Simulation summary

| Crystal | Symmetry | System | Functional | Remark | Result |
|---|---|---|---|---|---|
| T-phase (P42/nmc) Hf0.5Zr0.5O2 (101) film with 6 layers of metal ions and vacuum on both sides | - | indexed on a 3.6 × 3.6 × 5.2 Å cell, Hf and Zr in alternate planes, with 2 H2O taken up on each face, doped with 1 Si for Hf per 45 Å² cell, dopants in the middle layers | PBEsol on r2SCAN+rVV10 geometries | not checked against measurements; sensitive to the arrangement of H; its sign can depend on which middle layer the dopants took | vacuum-level shift on doping at the face where the level was initially higher minus that at the face where it was initially lower -0.07 eV |
| β-silicon carbide | - | zinc substituting for silicon (ZnSi), 3C polytype, charge +1, spin 3/2, about Td symmetry, nucleus: Si with 4 C at 1.88 to 1.89 Å, 3.59 Å from the atom with the most spin, mean of 6 alike | r2SCAN on HSE06 geometries | the isotropic part lacks core polarization | ²⁹Si Fermi contact term 0.78 MHz; b(²⁹Si) (A∥ = a + 2b) -0.10 MHz |
| Na2Si2O5 glass | - | one triplet O2 molecule | rev-vdW-DF2 on r2SCAN+rVV10 geometries | not checked against measurements; a learned potential made the glass; the search can miss sites where the gas takes an electron or reacts; in some cells a lower path may be missing, or one of the path's saddles is unconfirmed, so the barrier may be too low | median Ea for permeation (highest transition state on the easiest route through the glass vs. the free gas, n = 5 cells) 1.33 eV; median diffusion activation energy ED (5 cells, maximum along the most favourable pathway through the glass, measured from the most stable site) 1.12 eV |
| La/V co-substituted Pca2₁ HfO2 (La on 6.25% of cation sites, V on 6.25% of cation sites) | - | stress-free, one quasi-random Hf28La2V2O64 cell, uniform polarization reversal through the tetragonal structure | HSE06 on r2SCAN+rVV10 geometries | the tetragonal structure is distorted | calculated E_gap (at the transition state) 3.59 eV |
| Mo(110)/a-Al2O3/Mo(110) stack with 6.2 extra O atoms per nm² | - | added Y atom (bonded to 5 O at 2.12 to 2.39 Å and 1 Mo at 3.46 Å; 2.4 Å into the amorphous Al2O3 from the electrode's outer plane) at Y on Al's site (2.4 Å into the amorphous Al2O3 from the electrode's outer plane) in a stack | DFT-r2SCAN | one small model of the interface; the stack has a lower, rebuilt form | net atomic charge of Y from Bader analysis of the ground state 2.13 e; occupancy gain of the atom carrying the core hole (states within about ±1 eV of EF) 0.32 |
| the Mo adatom on Si-terminated C11b MoSi2(101) | - | ideal cut, lowest-energy termination | DFT-r2SCAN | this method missed its lab check on pure metals' adatoms; this ideal face wouldn't be stable in equilibrium; may not be converged with the cell's size | diffusion activation energy Q = E_f + Em along [010], stoichiometric crystal at 300 °C 3.09 eV |
| ferroelectric LiNbO3 | R3c | Ag on Nb's site, with the pure elements as reservoirs | r2SCAN with HSE06 band edges | not checked against measurements | defect formation enthalpy with the Fermi energy at midgap 11.69 eV; favoured charge state with the Fermi energy at the middle of the band gap -2 e |
| CsCl-structure RhAl(110) / 7-plane N-terminated rock-salt TaN(111) / CsCl-structure RhAl(110) | - | listed from the bottom up, matched at 8:12:8 surface cells, strained by up to 2.9%, each crystal's close-packed rows turned from the last one's by 7° then 7° | PBEsol + Landauer transport | the same calculation in r2SCAN missed its lab check on sharp joins of pure metals; an idealized interface; a layer is distorted or partly rebuilt; this functional has a lower form | AR 42.6 fΩ m²; average reflection probability R 94.6 %; Landauer conductance per unit area 0.02222 ×10¹⁵ S/m² |
| α-Al2O3 | R-3c | Si on Al's site next to Zn on Al's site, charge -1, spin 1/2, about C1 symmetry, nucleus: O with 1 Si at 1.74 Å and 3 Al at 1.88 to 2.09 Å, 1.74 Å from the atom with the most spin | DFT-HSE06 | this charge is never the stable one; the sign means little, as η is near 1 | nuclear quadrupole coupling constant of ¹⁷O -2.87 MHz; EFG asymmetry (Vxx − Vyy)/Vzz 0.99 |
| MgZnSe2 | No. 115 | interstitial silver atom (Ag(i)), an ordered alloy | r2SCAN+rVV10 with HSE06 band edges | a lower state may be missing; less sure for a partly filled d or f shell; the host's gap may be too narrow | (1+/1-) defect level above the top of the valence band 2.82 eV; (1+/1-) defect level below the bottom of the conduction band 0.12 eV |
| rhombohedral barium titanate | - | molybdenum substituting for barium (MoBa) | DD-RSH-CAM | - | emission bandwidth at 300 K for electron capture by a center of charge +4 0.76 eV |
| F-covered AlN(0001) (3 F per 4 topmost Al) | - | surface Al atom (bonded to 3 N, and to C of the adsorbate; 1.8 Å below the adsorbate-free surface's top heavy atom; one of 2 alike) beside intact adsorbed SiMe3Cl, coverage 1.00 per nm² | r2SCAN+rVV10 | the slab has an unscreened polarization field; at best metastable, as a reacted form is lower; a bond of the surface opens | shortest Al-N bond distance 1.84 Å; largest bond length d(Al–N) 1.89 Å; Al–C bond length to the adsorbate 2.35 Å |
| bare (101) surface of anatase TiO2 | - | ordered monolayer of C6H6O (R-OH → RO* + H*, R = phenyl, H* on a surface anion), 5.17 molecules per nm², 2 per cell | r2SCAN+rVV10 on rev-vdW-DF2 geometries | not checked against measurements | average reaction energy per adsorbate (uncoated surface and gas as reference, negative = favourable) -1.22 eV |
| zirconium disilicide | No. 63 | (010) cleavage, C49 structure, axes c < a < b, cut between atomic planes 1.53 Å apart, with Si outermost on both sides | r2SCAN+rVV10 on r2SCAN geometries | not checked against measurements | unrelaxed work of separation (both surfaces combined) 4.34 J/m^2; peak cohesive stress in unrelaxed cleavage, approximated by the stress at r2SCAN's peak-stress opening 30.0 GPa |
| dimerized (100) surface of Si0.5Ge0.5 with (2×1) periodicity and one hydrogen atom adsorbed on each dimer atom | - | Si atom (in C4H12NSi; bonded to 2 H and N, and to Si of the surface) of the adsorbed product of the step Si-H* + SiH2(NEt2)2 → Si-SiH2(NEt2)* + HNEt2, coverage 0.82 per nm² | r2SCAN on r2SCAN+rVV10 geometries | one random arrangement of the alloy; the product may have lower forms | Bader atomic charge q(Si) in the electronic ground state 2.30 e; QTAIM charge of Si in the presence of the core hole, including the hole's charge 1.27 e; gain in QTAIM electron population of the adsorbate due to the core hole (exaggerates the charge transfer) 1.00 |
| the aqueous equilibrium [Co(C2H8N2)(H2O)4]³⁺ ⇌ [Co(C2H8N2)(OH)(H2O)3]²⁺ + H⁺ | - | ligand, in any protonation state: ethylenediamine | ωB97M-V/SMD//B3LYP-D4 with 12 explicit outer waters | this method missed its lab check; the method's mean absolute error on like measurements is 1.6 log units | pKa (25 °C) 3.7; ΔrG° at 25 °C 21.2 kJ mol⁻¹ |
| zinc oxide | - | gold substituting for zinc (AuZn), charge +1, Au relaxed off the site, no free-carrier scattering, 1e20 defects/cm³, averaged over directions | r2SCAN + T-matrix and Boltzmann transport | this method missed its lab check on dopants that give free carriers; the defect's scattering is probably a little low; sensitive to a small gap between the defect's levels | lattice thermal conductivity κL at 300 K for a boundary mean free path of 20 nm 8.67 W/(m K); lattice thermal conductivity κL at 300 K for a boundary mean free path of 100 nm 14.2 W/(m K); lattice thermal conductivity κL at 300 K for a boundary mean free path of 1000 nm 19.7 W/(m K) |
| Mg_Ga centre near the interface of Al2O3-capped GaN(0001) | - | 0.6 Å into the GaN from interface 1, the Ga face, (0001), of GaN against Al2O3 | DFT-HSE06 | one site in one model; involves a charge at which the stack's own anions bond to each other; this method missed its lab check | E(+1/0) − EV, with EV of GaN 0.17 eV |
| gas-phase conversion of Sn(CH3)4 to Sn(CH3O)(CH3)3 via protonolysis by CH3OH with release of CH4 | - | - | ωB97M-V//ωB97X-D3(BJ) | - | heat of reaction ΔH at 298 K -53.9 kJ mol⁻¹; reaction Gibbs free energy (T = 100 °C, p = 1 bar) -51.9 kJ mol⁻¹; reaction Gibbs free energy (T = 200 °C, p = 1 bar) -50.7 kJ mol⁻¹; reaction Gibbs free energy (T = 300 °C, p = 1 bar) -49.3 kJ mol⁻¹; reaction Gibbs free energy (T = 400 °C, p = 1 bar) -47.7 kJ mol⁻¹ |
| heavily doped β-Ga2O3 (C2/m) in which Nb occupies 1.67% of the Ga positions (N_Nb = 6.3×10²⁰ cm⁻³) | - | periodic array of neutral dopants, site beside 6 O, at the undoped r2SCAN lattice, site symmetry m, no spin-orbit coupling | LAK on r2SCAN geometries | not checked against measurements; dopant states pin the Fermi level, so the carrier count is an estimate | mean energy of the second-lowest majority-spin Nb d level in the conduction band above the valence band edge 4.32 eV; minimum energy of the second-lowest majority-spin Nb d band within the conduction band, measured from the valence-band edge 4.31 eV; top of the second-lowest spin-majority Nb d sub-band lying in the conduction band relative to the valence band maximum 4.33 eV; niobium (Nb) d level filling, second-lowest majority-spin level in the conduction band 0.0 %; on-site Nb contribution to the second-lowest majority-channel Nb d state in the conduction band 75 % |
| clean rutile SnO2(110) slab | - | ordered monolayer of the phosphonic acid C11H25O3P (R-PO(OH)2 → RPO3H* + H*, R = undecyl, H* on a surface anion) | optB88-vdW on rev-vdW-DF2 geometries | not checked against measurements; sensitive to the slab's thickness; a small difference, which magnifies errors; at one density or more, a proton has passed between the heads, so the equation gives their average form; at one density or more, protons moved, so the layer isn't quite the equation's product | grafting energy per additional molecule between grafting densities of 2.33 and 3.11 nm⁻² (negative = favourable) -3.6 eV |
| a free-standing (100) film of 6 cation layers cut from antipolar orthorhombic (Pbca) ZrO2 | - | indexed on a 10.1 × 5.3 × 5.1 Å cell, with 2 × (O replaced by 2 F) on each face per 27 Å² cell | r2SCAN+rVV10 | not checked against measurements; the bare film is only metastable | oxygen-to-fluorine substitution energy of the bare film per O replaced by 2 F (reactant HF, byproduct H2O, negative if favorable) -2.633 eV; ionization energy shift with respect to the bare film (referenced to the bulk band edge, average of both faces) 0.32 eV |
| MgO | Fm-3m | B on Mg's site next to B on Mg's site, charge -1, spin 1/2, about C2v symmetry, nucleus: B with 2 O at 1.44 to 1.50 Å, 1 B at 1.55 Å and 1 Mg at 2.39 Å, part of the defect and with the most spin, mean of 2 alike | r2SCAN on HSE06 geometries | - | ¹¹B quadrupolar coupling constant CQ -2.50 MHz; net unpaired spin inside the atomic Voronoi polyhedron 0.321 electrons |
| breaking of the Sc-N bond in a cluster model of ScN, ScF2(H2O)-NHSc(OH)2(H2O), by HF with H3O⁺ participation in the aqueous phase | - | 3 further explicit waters, etchant at 1 mol/L, its parts already together, a path on which the metal first binds the new group | ωB97M-V/C-PCM//B3LYP-D4 | this method missed its lab check; the metal has fewer neighbors than in many solids, so may react far more easily than its film; the metal may hold too few waters; ωB97M-V's barriers on metals are below measured ones; forms with a further bridge, which can be much lower, were left out | effective activation Gibbs energy at 25 °C (maximum rise above the lowest preceding minimum, reactants included) 58.6 kJ mol⁻¹; decadic logarithm of the Eyring–Polanyi rate per bond in s⁻¹ at 25 °C with the pre-formed etchant complex at 1 mol dm⁻³ 2.5 |